Calculated properties

W in place of Ti at the 180° domain wall on (100) in tetragonal BaTiO3, with a and b clamped to SrTiO3, charge +2, defect at (0.5, 0.5, 0.5) of the non-polar parent's cell, one defect per 65 Å² of wall, wall moving held flat / HSE06 on r²SCAN+rVV10 geometries (remark: not checked against measurements; may not be converged with the cell's length) / ΔE‡ for motion of the undefected domain wall, same area of wall 0.413 eV
scandium replacing gallium paired with oxygen replacing nitrogen at the 180-degree domain wall on (21-30) in wurtzite GaN, IDB* model, kink interval 2½ cells, step mechanism: kink motion, charge: +1, sites: (0.333, 0.667, 0) and (-0.333, 0.333, 0) in nonpolar parent cell coordinates, wall area per defect: 87 Å² / LDA on r²SCAN+rVV10 geometries (remark: not checked against measurements) / ΔE‡ for motion of the undefected domain wall, same area of wall 1.146 eV
H substituting for O at the 180° domain wall on (010) in ferroelectric orthorhombic (Pca2_1) Hf0.5Zr0.5O2, Pbca-like DW, reversed tetragonal mode, in-register polar layers, c-layered cations, q = +1, O site (CN = 4) at nonpolar parent position (0.25, 0.25, 0.25), A_DW = 53 Å² per defect, DW motion via the through-cation-plane O path / r²SCAN on r²SCAN+rVV10 geometries (remark: not checked against measurements) / ΔE‡ for motion of the undefected domain wall, same area of wall 0.774 eV
Sr substituting for Zr at the 180° domain wall on (010) in ferroelectric orthorhombic (Pca2_1) ZrO2, tetragonal order retained and polar layers in registry across the DW, defect charge -2, site (0, 0, 0) of the nonpolar reference cell, 1 defect/54 Å² of DW, DW propagation by intra-tetrahedral O displacement / HSE06 on r²SCAN+rVV10 geometries (remark: not checked against measurements) / ΔE‡ for motion of the undefected domain wall, same area of wall 0.041 eV
La in place of Zr at the 180° domain wall on (100) in polar orthorhombic (Pca21) ZrO2, with the tetragonal pattern reversed and the polar layers in register, charge -1, defect at (0, 0, 0) of the non-polar parent's cell, one defect per 51 Å² of wall, wall moving with oxygen crossing the cation plane / r²SCAN+rVV10 (remark: not checked against measurements) / ΔE‡ for motion of the undefected domain wall, same area of wall 0.077 eV
hafnium substituting for aluminum at the 180-degree domain wall on (21-30) in wurtzite AlN, IDB* kinked at intervals of 2½ cells, wall step carried by those kinks, +4% equibiaxial strain normal to P, charge +1, areal defect density on the wall of 1 per 83 Å² / r²SCAN+rVV10 (remark: not checked against measurements) / ΔE‡ for motion of the undefected domain wall, same area of wall 0.665 eV
vacancy on the O sublattice at the 180° ferroelectric domain wall on (010) in polar orthorhombic (Pca2₁) HfO2, with the tetragonal pattern reversed and the polar layers in register, which is locally Pbca, at +1% biaxial strain across the polar axis, charge +2, defect at (0.25, 0.25, 0.25) of the non-polar parent's cell, 4-fold O site, one defect per 53 Å² of wall, wall moving with oxygen crossing the cation plane / r²SCAN+rVV10 (remark: not checked against measurements) / ΔE‡ for motion of the undefected domain wall, same area of wall 0.860 eV
Sc in place of Al paired with a vacancy of N at the 180° domain wall on (10-10) in wurtzite AlN, the zigzag inversion boundary IDB*, charge +1, defect at (0.333, 0.667, 0) and (-0.333, 0.333, 0) of the non-polar parent's cell, one defect per 93 Å² of wall, wall moving held flat / r²SCAN on r²SCAN+rVV10 geometries (remark: not checked against measurements) / ΔE‡ for motion of the undefected domain wall, same area of wall 3.110 eV
paired La_Hf and V_O at the 180° DW on (100) in o-Hf0.5Zr0.5O2 (Pca2_1), with the tetragonal pattern reversed and the polar layers in register, cations ordered in planes that alternate along c, charge +1, defect at (0, 0, 0) and (-0.25, -0.25, 0.25) of the non-polar parent's cell, 3-fold O site, one defect per 51 Å² of wall, wall moving with oxygen crossing the cation plane / r²SCAN on r²SCAN+rVV10 geometries (remark: not checked against measurements) / ΔE‡ for motion of the undefected domain wall, same area of wall 0.105 eV
silicon substituting for aluminum at the 180-degree domain wall on (10-10) in wurtzite AlN, zigzag IDB* held planar during migration, +2% biaxial strain normal to the polar axis, one defect in charge state +1 per 93 Å² of boundary / HSE06 on r²SCAN+rVV10 geometries (remark: not checked against measurements) / ΔE‡ for motion of the undefected domain wall, same area of wall 2.491 eV
N substituting for O at the 180° domain wall on (010) in ferroelectric orthorhombic (Pca2_1) HfO2, with the tetragonal pattern reversed and the polar layers in register, which is locally Pbca, at +1% biaxial strain across the polar axis, charge -1, defect at (0.25, 0.75, 0.25) of the non-polar parent's cell, 3-fold O site, one defect per 53 Å² of wall, wall moving with oxygen crossing the cation plane / HSE06 on r²SCAN+rVV10 geometries (remark: not checked against measurements) / ΔE‡ for motion of the undefected domain wall, same area of wall 0.973 eV
paired Y_Hf and V_O at the 180° DW on (010) in o-HfO2 (Pca2_1), wall: locally Pbca with tetragonal pattern reversed and polar layers in register, charge: +1, defect positions: (0, 0, 0) and (-0.25, -0.25, -0.25) in nonpolar parent cell, site: O (CN 3), wall area per complex: 53 Å², wall motion: O crosses cation plane / PBEsol on r²SCAN+rVV10 geometries (remark: not checked against measurements) / ΔE‡ for motion of the undefected domain wall, same area of wall 0.806 eV